DFT results

Compound; Symmetry; System; Functional; Remark; Result
gas-phase dissociative electron attachment e⁻ + Si(NEtMe)(OMe)3 → Si(NEtMe)(OMe)2 + OCH3⁻; -; -; r2SCAN-D4//ωB97X-D3(BJ); not checked against measurements; reaction threshold energy from thermochemistry at 0 K 3.50 eV
gaseous SOCl; -; name: chlorooxosulfur; ωB97M-V//ωB97X-D3(BJ); "not checked against measurements; a ground state's spin is unsure; spin-contaminated"; anion vertical detachment energy 4.17 eV
H-covered Si(001)-2×1 with rebonded SB steps; -; reaction H* + H* → H2(g) (recombinative desorption) at the two atoms of the upper terrace's last dimer (Si-H and Si-H), 4.73 nm² cell; transition-state theory on HSE06-D3(BJ)//r2SCAN+rVV10 with a CCSD(T) cluster correction; "r2SCAN+rVV10 missed its lab check on barriers; a bare dimer is flat rather than buckled in some state"; "log₁₀ of the first-order rate constant for barrier crossing at 400 °C, in s⁻¹ -7.1; log₁₀ of the first-order rate constant for barrier crossing at 600 °C, in s⁻¹ -2.3; log₁₀ of the first-order rate constant for barrier crossing at 800 °C, in s⁻¹ 0.7; log₁₀ of the first-order rate constant for barrier crossing at 1000 °C, in s⁻¹ 2.7"
ZnH⁺ + SiH3 + 2e⁻ channel in electron ionization of gas-phase ZnH(SiH3); -; -; PBE0-D3(BJ)//ωB97X-D3(BJ); not checked against measurements; reaction threshold energy from thermochemistry at 0 K 10.77 eV
In-Zn-O in the amorphous phase (In:Zn at. ratio 1:5); -; "In atom (neighbours O at 2.12, 2.17, 2.20 and 2.33 Å; H at 1.73 Å; nearest metal Zn at 3.02 Å; 1.73 Å from the defect) at an O vacancy holding one H (charge -1; as H on metal; the missing O was bonded to 3 In; nearest metals In at 2.1 Å, In at 2.1 Å, In at 2.3 Å, In at 3.5 Å and Zn at 3.5 Å)"; HSE06 ΔSCF on r2SCAN geometries; "not checked against measurements; a learned potential made the glass; it may ionize in a larger cell; metals trap two of the electrons, and in HSE06 such forms are almost never as stable as charge +1; without the cell's charged background, about 0.2 eV higher per unit of positive charge"; In 3d core-level shift (CLS) from the mean In binding energy in the pristine film -0.04 eV
amorphous Si3N4 with 4.3 NH2 and 4.3 NH per nm², carrying the product of N-H* + RuCp2 → N-Ru(C5H5)* + CpH; -; H2 adsorbed, 10 Pa gas pressure, 1.16 nm² cell; transition-state theory on HSE06-D3(BJ)//r2SCAN+rVV10; "not checked against measurements; one patch of a glass that a learned potential made; the reference surface relaxed to a lower form; the slab has a lower form"; log₁₀ of the equilibrium fractional surface coverage of the undissociated molecule at 250 °C, reactions excluded -8.0
H⁺ bound to O at the 180° (010) domain wall in orthorhombic Pca2_1 Hf0.5Zr0.5O2; -; with the tetragonal pattern reversed and the polar layers in register, which is locally Pbca, cations ordered in planes that alternate along c, charge +1, defect at (0.25, 0.75, 0.25) of the non-polar parent's cell, 3-fold O site, one defect per 53 Å² of wall; LDA on r2SCAN+rVV10 geometries; "not checked against measurements; uncorrected for its images' field, which can attract the wall"; "trapping energy of the defect at the domain wall, positive if attractive 0.016 eV; magnitude of the energy change of the defect from one domain to the other 0.001 eV"
reaction Rh(acac)(CO)2(g) + 21/2 O3(g) → Rh(s) + 4 CO2(g) + 3 CO(g) + 21/2 O2(g) + 7/2 H2O(g); -; acac: acetylacetonate; ωB97M(2) with measured sublimation enthalpies; the same calculation in ωB97M-V missed its lab check; ΔH(298 K) of reaction -40.64 eV
perovskite superlattice with SrTiO3 and BaTiO3 layered parallel to the (111) plane; -; 1/1 cation-layer stacking, stress-free, R3m symmetry, apc ≤ bpc ≤ cpc; PBEsol; "not checked against measurements; omits the quantum motion that keeps real SrTiO3 non-polar"; "mean polar off-centring of titanium along the a axis 0.078 Å; average Ti polar off-centering along b 0.078 Å; average polar displacement of Ti along c 0.078 Å"
(111) ISF in fcc Cu0.917In0.083 solid solution with random site occupancy; -; segregation-free; RPBE on r2SCAN geometries; the same calculation in r2SCAN missed its lab check; stacking-fault energy γSF 7.4 mJ/m²
amorphous In-Ga-Zn oxide (In:Ga:Zn = 1:1:4); -; Zn atom (bonded to 4 O at 1.95 to 2.04 Å), defect-free, quenched sample 4; r2SCAN with semicore states; "such values missed their lab check; a learned potential made the glass"; zinc-67 quadrupolar coupling C_Q 21.0 MHz
(001) slab in vacuum with 6 cation layers cleaved from bulk θ-Al2O3 (space group C2/m); -; planes indexed in a 11.8 × 2.9 × 5.6 Å lattice, (2×1) surface mesh, loading of 2 NH3/34 Å² on each face; r2SCAN+rVV10; not checked against measurements; "⟨M–NH2⟩ bond length for surface NH2 on 1 metal center 1.84 Å; average Bader charge per surface NH2 with 1 cation neighbor -0.76 e; average metal–oxygen bond distance for surface O bonded to 3 cations 1.78 Å; average Bader charge on surface O atoms bonded to 3 cations -1.66 e; average metal–oxygen bond distance for surface O bonded to 4 cations 1.93 Å; average Bader charge on surface O atoms bonded to 4 cations -1.68 e"
the gas-phase protolysis SiHCl3 + HCl → SiCl4 + H2; -; -; ωB97M-V//ωB97X-D3(BJ); -; "enthalpy change from reactants to products at 298 K -75.8 kJ mol⁻¹; Gibbs free energy change for the reaction at 100 °C and 1 bar -61.3 kJ mol⁻¹; Gibbs free energy change for the reaction at 200 °C and 1 bar -57.7 kJ mol⁻¹; Gibbs free energy change for the reaction at 300 °C and 1 bar -54.4 kJ mol⁻¹; Gibbs free energy change for the reaction at 400 °C and 1 bar -51.2 kJ mol⁻¹"
GaN (wurtzite), Y content 16.7% of cation sites; -; film orientation (0001), +1% biaxial strain, single quasi-random Ga40Y8N48 supercell, mono-domain; PBEsol; not checked against measurements; "piezoelectric stress constant e33 1.57 C/m²; piezoelectric stress constant e31 -0.51 C/m²; piezoelectric stress constant e15 -0.27 C/m²; e31,f piezoelectric coefficient of a substrate-clamped film -1.16 C/m²"
fully strained AlAs on GaAs(001); -; interface number 2; TASK; the same calculation in HSE06 missed its lab check; valence band offset (VBM of GaAs less that of AlAs) 0.61 eV
interstitial N at the metastable form of the coincidence interface of Al3Sc(111) with N-terminated wurtzite AlN(000-1); -; area per solute 1.16 nm², supercell with 4:13 surface cells, rotation angle 13.9°, in-plane strains in AlN of 3.2% and 3.2%; RPBE; "the same calculation in r2SCAN missed its lab check; an idealized interface, with no sites tried inside the AlN; the clean interface may be only metastable; the fracture surfaces are metastable; the conductor would break within itself first; includes a transfer of charge that parted faces wouldn't have"; change in ideal work of separation per segregant atom, Rice-Wang thermodynamic model, segregant on the AlN fracture surface (negative if embrittling) 1.17 eV
the reaction SiCl3OC(CH3)(CHC(CH3)(O))* → SiCl2OC(CH3)(CHC(CH3)(O))* + Cl* on Ni/Si-terminated NiSi(111); -; -; harmonic transition-state theory on rev-vdW-DF2; "this method missed its lab check on barriers; the surface itself rearranges; the saddle is mainly another motion than the bond's breaking"; lg(k_rev/s⁻¹) at 300 °C, site-normalised, unit coverages -9.1
the gas-phase reaction IrF3 → IrF2 + F; -; -; RPBE//PBE0-D3(BJ); not checked against measurements; molar enthalpy of reaction at 298 K 320.8 kJ mol⁻¹
amorphous WO3 with 4.1 OH/nm² (model of the native oxide on W); -; reaction MoOCl4 → MoOCl3* + Cl*, supercell area of 1.46 nm²; ωB97M-V//r2SCAN+rVV10; "r2SCAN+rVV10 missed its lab check on barriers; one patch of a glass that a learned potential made"; "Ea from the adsorbed state 0.83 eV; ETS − E(separated reactants) -0.21 eV"
HCN adsorbate on the Si termination of HfSi(210) (axis convention b < c < a); -; -; r2SCAN+rVV10//rev-vdW-DF2; the same calculation in rev-vdW-DF2 missed its lab check; "adsorbate binding energy (negative = attractive) -1.94 eV; reaction energy to form it from the gases CH4, NH3 and H2 1.64 eV"
Al7ScN8; Cm, monoclinic; hydrogen atom occupying a nitrogen lattice site (H_N), chemically ordered alloy, 4b position with a first shell of 3 Al and 1 Sc at a mean radius of 1.91 Å, each μ fixed at its elemental-phase value; rev-vdW-DF2 with HSE06 band edges; not checked against measurements; "defect formation energy at mid-gap 4.08 eV; favored charge state for the Fermi level at the gap center 2 e"
hydroxylated α-cristobalite SiO2(101) (single silanols, 4.9 OH/nm²); -; "Mo atom (in C12H31MoN4; bonded to 4 N, and to O of the surface) of the adsorbed product of the step O-H* + Mo(NtBu)2(NMe2)2 → O-Mo(NtBu)(NHtBu)(NMe2)2*, adsorbate coverage of 0.61 per nm²"; r2SCAN ΔSCF on r2SCAN+rVV10 geometries; "its lab check passed, but had no case like this; its calibration, in a metal, may not carry over; the product may have lower forms; functionals disagree widely; less sure for a transition metal in a compound"; EB(Mo 3d5/2) (adsorbate-free surface E_vac = 0, calibrated to one experimental line) 236.36 eV
a free-standing (-111) film of 5 cation layers cut from monoclinic (P21/c) HfO2; -; with 1 × (3 O replaced by 2 N) on each face per 44 Å² cell; r2SCAN+rVV10; not checked against measurements; "average metal–nitrogen bond distance for surface N bonded to 3 cations 2.15 Å; average Bader charge on surface N atoms bonded to 3 cations -1.70 e; average metal–nitrogen bond distance for surface N bonded to 4 cations 2.08 Å; average Bader charge on surface N atoms bonded to 4 cations -1.63 e; average metal–oxygen bond distance for surface O bonded to 3 cations 2.14 Å; average Bader charge on surface O atoms bonded to 3 cations -1.34 e"
NiLaAsO; P4/nmm, tetragonal; structure optimized with r2SCAN; PBEsol + Boltzmann transport with a constant mean free path; "the same calculation in r2SCAN missed its lab check; the mean Hall coefficient's sign depends on the scattering that is assumed; so anisotropic that a polycrystal's value can lie far from the mean; numerically unsure, as it hardly conducts in one direction"; "ordinary low-field Hall coefficient RH for B ∥ a at 295 K (negative for electrons) 0.664 ×10⁻¹⁰ m³/C; ordinary weak-field Hall coefficient at 295 K with the field along the c axis (negative for electron-like carriers) -0.929 ×10⁻¹⁰ m³/C; directionally averaged low-field Hall coefficient R0 at T = 295 K 0.133 ×10⁻¹⁰ m³/C"